Computed values

Ga2Ti2O7 [P21/c], (010) surface, 9.8 Å film | r2SCAN | EA 4.52 eV
Mg2MnCl6, point defect S(Cl) (next to 1 Mg and 2 Mn) in a sheet, 1 out of 18 | r2SCAN+rVV10 (remark: doubtful) | EA 6.22 eV
(001)-oriented LiBeN surface [P2_1/c, no. 14], t_film = 9.4 Å | PBEsol | EA 3.56 eV
(001)-oriented NaMnSi2O6 surface [C2/c, no. 15], t_film = 10.4 Å | HISS | EA 7.31 eV
SnAu2F8, point defect Hg(Au) in a sheet, 1 out of 6 | HSE06 | EA 7.53 eV
NbRhSb [F-43m], (110) surface, 8.7 Å film | HSE06 (remark: doubtful: this k-mesh is coarse for a metal) | EA 4.36 eV
(11-20)-oriented FrKCl2 surface [R-3m, no. 166], t_film = 7.0 Å | HSE06 | EA 1.33 eV
Pt2SSe3 [Cm], sheet, 1 layer | r2SCAN+D3(BJ) (remark: doubtful) | EA 4.59 eV
(100)-oriented ordered Cd0.2Zn0.8Se0.2Te0.8 surface [Imm2, no. 44], t_film = 8.6 Å | r2SCAN+D3(BJ) | EA 3.36 eV
(110)-oriented ordered InAs0.5Sb0.5 surface [I-42d, no. 122], t_film = 13.4 Å | MS-B86bl | EA 4.00 eV
(100)-oriented CaTl2Br4 surface [C2/m, no. 12], t_film = 12.2 Å | PBEsol | EA 2.93 eV
HgZnTe2 [Pmn21], (100) surface, 6.6 Å film | LDA | EA 3.99 eV